First-principles data

compound  space group  system  theory  remark  result
aluminum vanadate  #119  (100) surface, 5.5 Å film  GGA-PBE  -  mean distance to the closest neighbouring atom 1.775 Å; film thickness (nucleus to nucleus) 5.423 Å; shortest interatomic distance 1.593 Å
Nb2S5  Pmmn  (010) surface, 15.1 Å film  LDA  -  mean distance to the closest neighbouring atom 2.250 Å; film thickness (nucleus to nucleus) 13.04 Å; shortest interatomic distance 2.152 Å
K2Sb2HfS6  #147  (10-10) surface, 5.9 Å film  GGA-PBEsol  -  mean distance to the closest neighbouring atom 2.610 Å; film thickness (nucleus to nucleus) 4.503 Å; shortest interatomic distance 2.480 Å
YScInN3  #12  (100) surface, 14.7 Å film  r²SCAN  -  mean distance to the closest neighbouring atom 2.213 Å; film thickness (nucleus to nucleus) 13.12 Å; shortest interatomic distance 2.065 Å
AuAg  #166  (10-11) surface, 5.0 Å film  GGA-PBE  -  mean distance to the closest neighbouring atom 2.781 Å; film thickness (nucleus to nucleus) 3.204 Å; shortest interatomic distance 2.777 Å
Sn2Ge2Se3S  -  sheet  rev-vdW-DF2  -  mean distance to the closest neighbouring atom 2.592 Å; vertical height h between the lowest and highest atoms 8.299 Å; length of lattice vector a 4.015 Å; b-axis lattice constant 4.393 Å; average bond length from Se to its 3 closest atoms 2.698 Å; average bond length from S to its 3 closest atoms 2.606 Å
1T-titanium ditelluride  #164  two-dimensional structure, 3 layers  PBE+D3(BJ)  -  mean distance to the closest neighbouring atom 2.748 Å; vertical height h between the lowest and highest atoms 16.39 Å; mean spacing of neighbouring layers 6.433 Å
Fe4Ni  #69  (010) surface, 8.0 Å film  GGA-PBE  -  mean distance to the closest neighbouring atom 2.443 Å; film thickness (nucleus to nucleus) 5.989 Å; shortest interatomic distance 2.408 Å
TiGeSi  #15  (010) surface, 12.5 Å film  GGA-PBEsol  -  mean distance to the closest neighbouring atom 2.549 Å; film thickness (nucleus to nucleus) 11.64 Å; shortest interatomic distance 2.514 Å
TaNb2C3  Immm  (010) surface, 6.7 Å film  GGA-PBEsol  -  mean distance to the closest neighbouring atom 2.149 Å; film thickness (nucleus to nucleus) 4.616 Å; shortest interatomic distance 2.072 Å
β-Sn  I41/amd  (110) surface, 4.1 Å film  GGA-PBEsol  -  mean distance to the closest neighbouring atom 2.916 Å; film thickness (nucleus to nucleus) 1.913 Å; shortest interatomic distance 2.916 Å
iron selenide  #129  two-dimensional structure, 2 layers  rev-vdW-DF2  doubtful  mean distance to the closest neighbouring atom 2.300 Å; vertical height h between the lowest and highest atoms 8.313 Å; mean spacing of neighbouring layers 5.499 Å